First-principles data

monoclinic Ga4Ni4YLaMg2 (space group C2/m, No. 12); PET-OMat-S (machine-learned potential); ΔEf -0.5 eV per atom